Simulation summary

CaZn2Si2 (I4/mmm) | r²SCAN | D_calc: 4.22 g/cm³ | energy relative to competing phases: 9 meV per atom | cohesive energy (E_coh): 3.21 eV atom⁻¹ | total DOS at the Fermi energy: 0.15 per eV per atom
Co2CrAsO6 (R3, #146) | r²SCAN+U | formation enthalpy: -1.60 eV atom⁻¹
RaFeF6 (C2/m, #12) | r²SCAN+U | average potential for lithium uptake down to 1.5 V: 3.53 V | lithium storage capacity with a lower cutoff voltage of 1.5 V: 271 mAh/g | volume change on Li uptake down to 1.5 V: 7 %
ZrCoAl (Cmcm, #63) | r²SCAN | D_calc: 6.30 g/cm³ | energy relative to competing phases: 86 meV per atom | cohesive energy (E_coh): 5.11 eV atom⁻¹
BaBe2N2 (I4/mcm) | r²SCAN+rVV10 | D_calc: 4.57 g/cm³ | energy relative to competing phases: -108 meV per atom | cohesive energy (E_coh): 5.11 eV atom⁻¹
NiSnTe (Pmn21, #31) | r²SCAN | formation enthalpy: -0.24 eV atom⁻¹
Cs2CuBeF6 (P21/m, #11) | HSE | HSE06 band gap: 4.75 eV
KCuHfSe3 (Cmcm, #63), gap: HSE06, wavelength: 589, thickness: 500 | r²SCAN+rVV10 with independent particles and HSE06's gap, at long wavelengths | long-wavelength refractive index (IPA): 2.80 | long-wavelength birefringence in the independent-particle approximation: 0.475
TaVSi (P4/nmm, #129), (001) surface | r²SCAN | electron work function: 3.78 eV
LiMnFeCl6 (C2, #5) | r²SCAN+U | D_calc: 2.95 g/cm³ | energy relative to competing phases: 59 meV per atom
UCN (C2/m, #12) | r²SCAN (remark: the magnetic order is undecided) | largest local moment: 1.01 μ_B | magnetisation μ0M: 0.35 T | magnitude of the spin polarization at the Fermi level: 75 % | min(E_non-FM) − EFM: 2 meV per magnetic atom
Mg2ZrCd (R-3, #148) | r²SCAN+rVV10 | total magnetic moment per atom: 0.06 μB per atom
CeNiP (P63/mmc, #194) | r²SCAN | total magnetic moment per atom: 0.32 μB per atom
SbBO3 (I41) | GGA-PBE | total magnetic moment per atom: 0.00 μB per atom
PtBTe3 (R-3) | HSE06+D3 | computed bandgap: 0.00 eV
kieserite-type ZnSeO4·H2O | r²SCAN+rVV10 | volume per atom: 10.5 A^3/atom